Calculated properties

crystal, space group, system, functional, remark, surface energy [J/m²]
Sc2CS, P6_3/mmc, "(11-20) surface, 5.1 Å film", rev-vdW-DF2, doubtful: it includes the strain energy of another functional's geometry, 2.05
Ag2CdSiS3Te, Cm, "(010) surface, 7.9 Å film", DFT-HSE06, -, 0.28
Ta4SnC2As, P-6m2, "(11-20) surface, 8.1 Å film", r²SCAN+SOC, doubtful: it includes the strain energy of another functional's geometry, 2.24
AuCu3-type UIr3, -, "(111) surface, 9.2 Å film", LDA+SOC, -, 2.55
VRh3, Pm-3m, "(311) surface, 5.7 Å film", r²SCAN+D3(BJ), doubtful: it includes the strain energy of another functional's geometry, 3.32
CdZn4S2Te3, Cm, "(010) surface, 8.3 Å film", DFT-PBEsol, -, 0.33
CaLa2ZrO6, R-3, "(11-20) surface, 6.0 Å film", DFT-HSE06, -, 0.85
ZrAuGa, P6_3mc, "(11-20) surface, 4.4 Å film", DFT-HSE06, doubtful: it includes the strain energy of another functional's geometry, 1.60
Cd2STe, R3m, "(11-20) surface, 8.7 Å film", LAK, doubtful: it includes the strain energy of another functional's geometry, 0.27
HfZn2Ga2, Cmcm, "(001) surface, 7.7 Å film", DFT-PBEsol, -, 1.67
Ba2Pd6GeAs, R-3m, "(11-20) surface, 10.0 Å film", DFT-HSE06, doubtful: it includes the strain energy of another functional's geometry, 0.83
In3Al2P3Sb2, Cm, "(010) surface, 8.4 Å film", r²SCAN+rVV10+SOC, doubtful: it includes the strain energy of another functional's geometry, 0.72
In3Al2P4As, C2, "(100) surface, 18.2 Å film", PET-OMAD-S (machine-learned potential), -, 1.36
ordered In0.5Al0.5Se, I4/mcm, "(100) surface, 4.1 Å film", DFT-PBEsol, -, 0.29
ordered InP0.5As0.5, P4/mmm, "(110) surface, 11.1 Å film", DFT-HSE06, doubtful: it includes the strain energy of another functional's geometry, 0.34
MgCd3Se3Te, P3m1, "(11-20) surface, 8.7 Å film", DFT-r2SCAN, -, 0.31
VMo, P4/nmm, "(101) surface, 10.9 Å film", DFT-r2SCAN, -, 3.09
Hg2NbF6, P-31m, "(10-10) surface, 13.0 Å film", SevenNet-0 (machine-learned potential), -, 0.10
CaAuZn3, I4mm, "(100) surface, 6.1 Å film", WC, doubtful: it includes the strain energy of another functional's geometry, 1.24
IrPdGe2, Pmn21, "(100) surface, 10.9 Å film", DFT-PBEsol, -, 1.73
Ag3Te, I4/mmm, "(100) surface, 4.3 Å film", DFT-r2SCAN, -, 0.55
V3GaC, Cmcm, "(110) surface, 5.7 Å film", DFT-PBEsol, -, 3.05
ScSeS, P-1, "(110) surface, 11.5 Å film", r²SCAN-L, doubtful: it includes the strain energy of another functional's geometry, 0.64
Ca6Sn2O, P-3m1, "(10-11) surface, 12.3 Å film", HISS, doubtful: it includes the strain energy of another functional's geometry, 0.78